DFT results

Sc2(SeO3)2(SeO4) [P21/c] by r2SCAN+rVV10, without spin-orbit coupling, over all directions → CBM effective mass 5.79 mₑ
monoclinic GaZn2AgSe4 [Cm, No. 8] by HSE06 with spin-orbit coupling where it matters, over all directions → CBM effective mass 0.14 mₑ
trigonal MgSm6Ge2S14 [P3, No. 143] by HSE06 with spin-orbit coupling where it matters, over all directions (remark: without spin-orbit coupling) → CBM effective mass 0.81 mₑ
orthorhombic Bi3SbO7 [Cmcm, No. 63], carriers: electrons by HSE06 without spin-orbit coupling, over all directions → CBM effective mass 1.07 mₑ
Mg3WO6 [P21/c], carriers: electrons by HSE06 with spin-orbit coupling where it matters, over all directions → CBM effective mass 1.76 mₑ
hexagonal MoZnN2 [P63/mmc, No. 194], carriers: electrons by HSE06 with spin-orbit coupling where it matters, over all directions → CBM effective mass 0.53 mₑ
tetragonal Zn2SeS [P-4m2, No. 115] by r2SCAN+rVV10, without spin-orbit coupling, over all directions → CBM effective mass 0.17 mₑ
cubic Hg3MgS4 [P-43m, No. 215] by r2SCAN+rVV10, without spin-orbit coupling, over all directions → CBM effective mass 0.12 mₑ
rhombohedral Bi2Sb2Te3Se3 [R3m, No. 160] by HSE06 with spin-orbit coupling where it matters → CBM effective mass 0.21 mₑ
orthorhombic InAsSe [Pnma, No. 62] by HSE06 with spin-orbit coupling where it matters, over all directions → CBM effective mass 0.20 mₑ
trigonal GaSrGeH [P3m1, No. 156] by HSE06 with spin-orbit coupling where it matters, over all directions → CBM effective mass 0.27 mₑ
orthorhombic TlMoO6P [Fddd, No. 70] by HSE06 with spin-orbit coupling where it matters, over all directions → CBM effective mass 3.59 mₑ
Ag2CdGeTe4 [I-4] by HSE06 with spin-orbit coupling where it matters, over all directions → CBM effective mass 0.09 mₑ
orthorhombic In5As3Se3 [Pmm2, No. 25] by HSE06 with spin-orbit coupling where it matters, over all directions → CBM effective mass 0.10 mₑ
InAlTe2 [I4/mcm] by DFT (r2SCAN) → CBM effective mass 0.39 mₑ
16H polytype of CdI2 [P63mc] by r2SCAN+rVV10, without spin-orbit coupling, over all directions → CBM effective mass 0.57 mₑ